Calculated properties

TaRuO4 (space group No. 109) / DFT-r2SCAN (remark: not an altermagnet) / maximum spin polarization of the current over all directions: 0.00 % / largest altermagnetic band splitting: 0.00 eV / average altermagnetic (AM) splitting of opposite-spin bands: 0.000 eV
PmP2O6Br (space group No. 57) / r²SCAN+rVV10 / heat of formation: -2.62 eV/atom
ScMnNaO3 (space group No. 160) / r²SCAN+U / modulus of rigidity: 54 GPa / elastic modulus: 140 GPa
GaHf2O4 (space group P21/c) / DFT-r2SCAN / atomic volume: 12.7 Å³ per atom
CaMnAl2O6 (space group C2/m) / r²SCAN+U+rVV10 / volumetric mass density: 3.61 g/cm^3 / E_compound − E_competing phases: 24 meV atom⁻¹
Zn3Cu2S4 (space group No. 5) / r²SCAN+rVV10 / heat of formation: -0.70 eV/atom
SiB2O5 (space group No. 152) / DFT-HSE06 / calculated minimum direct energy gap: 8.42 eV
MoNb2Te4 (space group No. 1) / r²SCAN+rVV10 / net magnetic moment μ: 0.00 μB/atom
ZrNiMgO5 (space group No. 9), without spin polarization / r²SCAN+U / atomic volume: 10.4 Å³ per atom
Mn2CuAl3 (space group P-3m1), no spin / DFT-r2SCAN / volumetric mass density: 5.74 g/cm^3 / E_coh: 3.52 eV/atom / N(EF): 1.056 per eV per atom
GaAgSiO5 (space group No. 3) / DFT-r2SCAN (remark: the magnetic order is undecided) / net magnetic moment μ: 0.04 μB/atom
AgVNO5 (space group P21/m) / r²SCAN+U+rVV10 / atomic volume: 12.5 Å³ per atom
InLaSe3 (space group No. 11) / r²SCAN+rVV10 / volumetric mass density: 6.37 g/cm^3 / E_compound − E_competing phases: 4 meV atom⁻¹ / E_coh: 4.52 eV/atom [expt.: InLaSe3 (hexagonal): density = 5.78 g/cm³ (directly measured density, not X-ray)]
ZnFe3Nb2 (space group No. 194) / r²SCAN+rVV10 / volumetric mass density: 8.51 g/cm^3 / E_compound − E_competing phases: 18 meV atom⁻¹ / E_coh: 5.06 eV/atom / N(EF): 0.81 per eV per atom
PtNi3O5 (space group No. 12) / r²SCAN+U / calculated minimum direct energy gap: 1.87 eV
V2Rh3O10 (space group No. 14) / PBEsol+DMFT at 600 K, paramagnetic / largest instantaneous local magnetic moment along one axis from DMFT: 1.41 μ_B / maximum persistent local magnetic moment along one axis in the paramagnetic state (DMFT): 0.22 μ_B / paramagnetic DMFT band gap: 0.0 eV